Simulation summary

Formula & Case & Functional & Remark & Result \\
\hline
conversion of the ring species cyclo[C(CH$_{2}$CH$_{3}$)CH$_{2}$CH$_{2}$CH$_{2}$CH$_{2}$CH]* to cyclo[C(CH$_{2}$CH$_{3}$)CH$_{2}$CH$_{2}$CH$_{2}$CHCH]* with release of H* onto Ru(10-15) & - & harmonic transition-state theory on rev-vdW-DF2 & this method missed its lab check on barriers & 200 °C forward rate constant, log10(k/s⁻¹) 13.0; 300 °C forward rate constant, log10(k/s⁻¹) 13.1; 400 °C forward rate constant, log10(k/s⁻¹) 13.1; log10 k$_{b}$ (s⁻¹ per site, unit coverages) at 300 °C 6.5; log10 of the reaction probability per incident gas molecule at 300 °C 0.0 \\
surface step MoOCl$_{4}$* + Al* → MoOCl$_{3}$* + AlCl* on the (110) face of molybdenum & - & harmonic transition-state theory on optB88-vdW//rev-vdW-DF2 & the same calculation in rev-vdW-DF2 missed its lab check on barriers; the barrier may be too low, as DFT didn't follow the whole path; no saddle was found on the path & log10(k$_{f}$/s⁻¹) at 200 °C, per site at unit coverages 13.0; log10(k$_{f}$/s⁻¹) at 300 °C, per site at unit coverages 13.1; log10(k$_{f}$/s⁻¹) at 400 °C, per site at unit coverages 13.1; log10 k$_{b}$ (s⁻¹ per site, unit coverages) at 300 °C 5.9 \\
dissociation of adsorbed Zn(C$_{2}$H$_{5}$)Cl into adsorbed Zn(C$_{2}$H$_{5}$) and Cl on Ir(111) & - & harmonic transition-state theory on rev-vdW-DF2 & this method missed its lab check on barriers; a bond is so stretched that an adsorbate may be little more than its pieces & 200 °C forward rate constant, log10(k/s⁻¹) 12.0; 300 °C forward rate constant, log10(k/s⁻¹) 12.0; 400 °C forward rate constant, log10(k/s⁻¹) 12.1 \\
dissociation of adsorbed SiH$_{2}$OC(CH$_{3}$)(CHC(CH$_{3}$)(O)) into acac* and SiH$_{2}$* on Ni(111) & acac: acetylacetonate & harmonic transition-state theory on RPBE//rev-vdW-DF2 & the saddle has no imaginary mode on a rigid slab & 200 °C forward rate constant, log10(k/s⁻¹) 6.5; 300 °C forward rate constant, log10(k/s⁻¹) 7.7; 400 °C forward rate constant, log10(k/s⁻¹) 8.5; log10 k$_{b}$ (s⁻¹ per site, unit coverages) at 300 °C 9.6 \\
the reaction TiCpNCl2* + H* → TiCpNCl* + HCl* on N/Ti-terminated TiN(100) & - & harmonic transition-state theory on rev-vdW-DF2 & this method missed its lab check on barriers; a lower minimum lies just before the saddle; probably too high; only an estimate, as no saddle converged; a reactant or product has no intact minimum & log10(k$_{f}$/s⁻¹) at 200 °C, per site at unit coverages -7.7; log10(k$_{f}$/s⁻¹) at 300 °C, per site at unit coverages -3.6; log10(k$_{f}$/s⁻¹) at 400 °C, per site at unit coverages -0.8 \\
reaction Mo(N(CH3)2)3(NH)* → Mo(N(CH3)2)3N* + H* on Mo/N-terminated β-Mo2N(001) & - & harmonic transition-state theory on r2SCAN+rVV10//rev-vdW-DF2 & the same calculation in rev-vdW-DF2 missed its lab check on barriers & 200 °C forward rate constant, log10(k/s⁻¹) 4.2; 300 °C forward rate constant, log10(k/s⁻¹) 5.8; 400 °C forward rate constant, log10(k/s⁻¹) 7.0; log10 k$_{b}$ (s⁻¹ per site, unit coverages) at 300 °C 2.7 \\
reaction Rh(acac)(cod)* → Rh(cod)* + acac* on Rh(111) precovered with 1.3 acac per nm² & 1.57 nm² cell, acac: acetylacetonate, cod: 1,5-cyclooctadiene & harmonic transition-state theory on r2SCAN+rVV10//rev-vdW-DF2 & the same calculation in rev-vdW-DF2 missed its lab check on clean surfaces' barriers; the slab's lower magnetic state isn't used; may be too fast, as any rise to the separated fragments isn't counted & 200 °C forward rate constant, log10(k/s⁻¹) 7.9; 300 °C forward rate constant, log10(k/s⁻¹) 8.9; 400 °C forward rate constant, log10(k/s⁻¹) 9.6; common logarithm of the reaction probability per surface collision from the gas phase at 300 °C, layer blocking not included 0.0 \\
the reaction CoO(iPr-amd)* → Co(iPr-amd)* + O* on Co(0001) & iPr-amd: N,N'-diisopropylacetamidinate & harmonic transition-state theory on optB88-vdW//rev-vdW-DF2 & the same calculation in rev-vdW-DF2 missed its lab check on barriers; the saddle has no imaginary mode on a rigid slab; the barrier may be far too high, as the path may not begin at the reactant's lowest pose & 200 °C forward rate constant, log10(k/s⁻¹) 3.0; 300 °C forward rate constant, log10(k/s⁻¹) 4.7; 400 °C forward rate constant, log10(k/s⁻¹) 5.9; log10 k$_{b}$ (s⁻¹ per site, unit coverages) at 300 °C 6.7 \\
HCl* dissociation to Cl* and H* on the Si-terminated Mo$_{3}$Si(110) surface & - & harmonic transition-state theory on rev-vdW-DF2 & this method missed its lab check on barriers; the saddle is mainly another motion than the bond's breaking & 200 °C forward rate constant, log10(k/s⁻¹) 12.7; 300 °C forward rate constant, log10(k/s⁻¹) 12.8; 400 °C forward rate constant, log10(k/s⁻¹) 12.8; log10 k$_{b}$ (s⁻¹ per site, unit coverages) at 300 °C 6.5; log10 of the reaction probability per incident gas molecule at 300 °C -0.1 \\
dissociation of SiI$_{2}$N(C(CH$_{3}$)(NCH$_{3}$))(CH$_{3}$)* into SiIN(C(CH$_{3}$)(NCH$_{3}$))(CH$_{3}$)* and I* on Si-terminated CoSi$_{2}$(111) & - & harmonic transition-state theory on optB88-vdW//rev-vdW-DF2 & the same calculation in rev-vdW-DF2 missed its lab check on barriers & 200 °C forward rate constant, log10(k/s⁻¹) 9.7; 300 °C forward rate constant, log10(k/s⁻¹) 10.2; 400 °C forward rate constant, log10(k/s⁻¹) 10.6; log10 k$_{b}$ (s⁻¹ per site, unit coverages) at 300 °C 7.2 \\
elementary step *WOF$_{4}$ + *SiH$_{3}$ → *WOF$_{3}$ + *SiH$_{3}$F on the W(110) surface & - & harmonic transition-state theory on optB88-vdW//rev-vdW-DF2 & the same calculation in rev-vdW-DF2 missed its lab check on barriers & log10(k$_{f}$/s⁻¹) at 200 °C, per site at unit coverages 7.2; log10(k$_{f}$/s⁻¹) at 300 °C, per site at unit coverages 8.3; log10(k$_{f}$/s⁻¹) at 400 °C, per site at unit coverages 9.0; log10 k$_{b}$ (s⁻¹ per site, unit coverages) at 300 °C -0.7 \\
CH$_{3}$OH* → CH$_{3}$* + OH* on Al/Rh-terminated RhAl(110) & - & harmonic transition-state theory on optB88-vdW//rev-vdW-DF2 & the same calculation in rev-vdW-DF2 missed its lab check on barriers & 200 °C forward rate constant, log10(k/s⁻¹) -0.5; 300 °C forward rate constant, log10(k/s⁻¹) 1.9; 400 °C forward rate constant, log10(k/s⁻¹) 3.7; log10 k$_{b}$ (s⁻¹ per site, unit coverages) at 300 °C -3.5; log10 of the reaction probability per incident gas molecule at 300 °C -7.9 \\
loss of one H atom from adsorbed AlH$_{2}$ to the surface, forming AlH* and H*, on Al-terminated Al$_{3}$Ta(110) & - & harmonic transition-state theory on RPBE//rev-vdW-DF2 & the saddle has no imaginary mode on a rigid slab & 200 °C forward rate constant, log10(k/s⁻¹) 6.9; 300 °C forward rate constant, log10(k/s⁻¹) 8.0; 400 °C forward rate constant, log10(k/s⁻¹) 8.8 \\
the reaction CH2CHCH2O* → CH2CHCHO* + H* on Cu(111) & - & harmonic transition-state theory on r2SCAN+rVV10//rev-vdW-DF2 & the same calculation in rev-vdW-DF2 missed its lab check on barriers & 200 °C forward rate constant, log10(k/s⁻¹) 5.6; 300 °C forward rate constant, log10(k/s⁻¹) 6.9; 400 °C forward rate constant, log10(k/s⁻¹) 7.8; log10 k$_{b}$ (s⁻¹ per site, unit coverages) at 300 °C 6.2 \\
surface reaction SiCl$_{3}$CH$_{3}$_ads → CH$_{3}$_ads + SiCl$_{3}$_ads on tetragonal MoSi$_{2}$(112), Si termination & - & harmonic transition-state theory on rev-vdW-DF2 & this method missed its lab check on barriers; a lower path, on which other bonds change too, may exist & 200 °C forward rate constant, log10(k/s⁻¹) -5.5; 300 °C forward rate constant, log10(k/s⁻¹) -2.5; 400 °C forward rate constant, log10(k/s⁻¹) -0.3; log10 k$_{b}$ (s⁻¹ per site, unit coverages) at 300 °C -11.6; log10 of the reaction probability per incident gas molecule at 300 °C -15.1 \\
*AlH$_{2}$F → *AlHF + *H on the Al/Ni-terminated NiAl(110) facet & - & harmonic transition-state theory on r2SCAN+rVV10//rev-vdW-DF2 & the same calculation in rev-vdW-DF2 missed its lab check on barriers & 200 °C forward rate constant, log10(k/s⁻¹) 12.7; 300 °C forward rate constant, log10(k/s⁻¹) 12.8; 400 °C forward rate constant, log10(k/s⁻¹) 12.9; log10 k$_{b}$ (s⁻¹ per site, unit coverages) at 300 °C 10.0; log10 of the reaction probability per incident gas molecule at 300 °C 0.0 \\
*CH$_{2}$C → *CHC + *H on the Ni/Si-terminated NiSi(111) facet & - & harmonic transition-state theory on optB88-vdW//rev-vdW-DF2 & the same calculation in rev-vdW-DF2 missed its lab check on barriers & 200 °C forward rate constant, log10(k/s⁻¹) -1.7; 300 °C forward rate constant, log10(k/s⁻¹) 1.0; 400 °C forward rate constant, log10(k/s⁻¹) 2.9; log10 k$_{b}$ (s⁻¹ per site, unit coverages) at 300 °C 4.4 \\
conversion of adsorbed AlH(CH$_{3}$)$_{2}$I and adsorbed ScI$_{2}$ into adsorbed Al(CH$_{3}$)$_{2}$I and adsorbed ScHI$_{2}$ on Al/Sc-terminated Al$_{3}$Sc(111) & - & harmonic transition-state theory on r2SCAN+rVV10//rev-vdW-DF2 & the same calculation in rev-vdW-DF2 missed its lab check on barriers; the barrier may be too low, as DFT didn't follow the whole path; a lower minimum lies just before the saddle & log10(k$_{f}$/s⁻¹) at 200 °C, per site at unit coverages 13.0; log10(k$_{f}$/s⁻¹) at 300 °C, per site at unit coverages 13.1; log10(k$_{f}$/s⁻¹) at 400 °C, per site at unit coverages 13.1 \\
elementary step SiICH$_{2}$CHCH$_{2}$* → CH$_{2}$CHCH$_{2}$* + SiI* on Si-terminated IrSi(011) (b < a < c setting) & - & harmonic transition-state theory on RPBE//rev-vdW-DF2 & - & 200 °C forward rate constant, log10(k/s⁻¹) 3.5; 300 °C forward rate constant, log10(k/s⁻¹) 5.3; 400 °C forward rate constant, log10(k/s⁻¹) 6.6 \\
loss of one Cl atom from adsorbed SiBr$_{2}$Cl$_{2}$ to the surface, forming SiBr$_{2}$Cl* and Cl*, on Si-terminated TaSi$_{2}$(10-12) & - & harmonic transition-state theory on optB88-vdW//rev-vdW-DF2 & the same calculation in rev-vdW-DF2 missed its lab check on barriers & 200 °C forward rate constant, log10(k/s⁻¹) 5.8; 300 °C forward rate constant, log10(k/s⁻¹) 6.9; 400 °C forward rate constant, log10(k/s⁻¹) 7.8; log10 k$_{b}$ (s⁻¹ per site, unit coverages) at 300 °C -2.6; log10 of the reaction probability per incident gas molecule at 300 °C -5.2 \\
the reaction SiF* + H* → HF* + Si* on Si-terminated PtSi(011) (axes b < a < c) & - & harmonic transition-state theory on optB88-vdW//rev-vdW-DF2 & the same calculation in rev-vdW-DF2 missed its lab check on barriers & log10(k$_{f}$/s⁻¹) at 200 °C, per site at unit coverages -8.2; log10(k$_{f}$/s⁻¹) at 300 °C, per site at unit coverages -4.5; log10(k$_{f}$/s⁻¹) at 400 °C, per site at unit coverages -1.9; log10 k$_{b}$ (s⁻¹ per site, unit coverages) at 300 °C 11.4 \\
I transfer from adsorbed Al(N(CH$_{3}$)$_{2}$)2I to the Al-terminated θ-CuAl$_{2}$(001) surface (leaving adsorbed Al(N(CH$_{3}$)$_{2}$)2) & - & harmonic transition-state theory on rev-vdW-DF2 & this method missed its lab check on barriers & 200 °C forward rate constant, log10(k/s⁻¹) 5.5; 300 °C forward rate constant, log10(k/s⁻¹) 6.7; 400 °C forward rate constant, log10(k/s⁻¹) 7.6; log10 k$_{b}$ (s⁻¹ per site, unit coverages) at 300 °C 8.5; log10 of the reaction probability per incident gas molecule at 300 °C 0.0 \\
the reaction SiHBr* → SiH* + Br* on Si-terminated C49-TiSi2(021) (axes a < c < b) & - & harmonic transition-state theory on optB88-vdW//rev-vdW-DF2 & the same calculation in rev-vdW-DF2 missed its lab check on barriers & 200 °C forward rate constant, log10(k/s⁻¹) 11.1; 300 °C forward rate constant, log10(k/s⁻¹) 11.4; 400 °C forward rate constant, log10(k/s⁻¹) 11.6; log10 k$_{b}$ (s⁻¹ per site, unit coverages) at 300 °C 6.0 \\
Co(CO)(NO)* → Co(NO)* + CO* on Al/Co-terminated CoAl(110) & - & harmonic transition-state theory on rev-vdW-DF2 & this method missed its lab check on barriers & 200 °C forward rate constant, log10(k/s⁻¹) 10.4; 300 °C forward rate constant, log10(k/s⁻¹) 11.1; 400 °C forward rate constant, log10(k/s⁻¹) 11.6; log10 k$_{b}$ (s⁻¹ per site, unit coverages) at 300 °C 9.7 \\
the reaction Ti(CH3)I3* → TiI3* + CH3* on Al-terminated Al3Ti(110) & - & harmonic transition-state theory on rev-vdW-DF2 & this method missed its lab check on barriers & 200 °C forward rate constant, log10(k/s⁻¹) 9.6; 300 °C forward rate constant, log10(k/s⁻¹) 10.3; 400 °C forward rate constant, log10(k/s⁻¹) 10.8; log10 k$_{b}$ (s⁻¹ per site, unit coverages) at 300 °C 9.2 \\
dissociation of adsorbed C$_{2}$H$_{5}$ into adsorbed C$_{2}$H$_{4}$ and H on Pt(111) & - & harmonic transition-state theory on r2SCAN+rVV10//rev-vdW-DF2 & the same calculation in rev-vdW-DF2 missed its lab check on barriers & 200 °C forward rate constant, log10(k/s⁻¹) 7.6; 300 °C forward rate constant, log10(k/s⁻¹) 8.4; 400 °C forward rate constant, log10(k/s⁻¹) 9.0; log10 k$_{b}$ (s⁻¹ per site, unit coverages) at 300 °C 4.5 \\
CCCC* → CCC* + C* on Ru/Si-terminated RuSi(110) (CsCl structure) & - & harmonic transition-state theory on optB88-vdW//rev-vdW-DF2 & the same calculation in rev-vdW-DF2 missed its lab check on barriers; the surface itself rearranges & 200 °C forward rate constant, log10(k/s⁻¹) -2.2; 300 °C forward rate constant, log10(k/s⁻¹) 0.5; 400 °C forward rate constant, log10(k/s⁻¹) 2.4; log10 k$_{b}$ (s⁻¹ per site, unit coverages) at 300 °C 2.7 \\